Simulation summary

r²SCAN predicts that a neutral Fe vacancy (site 4 of 4) in Fe13Si3 (Pm-3m) (32-atom cell) has a density of states within about 0.4 eV of the Fermi level of 0.660 states/eV per atom, a spin polarisation near the Fermi level of -41.85 %, a net spin moment of the cell of 60.83 μB and a largest spin moment on one atom of 2.946 μB.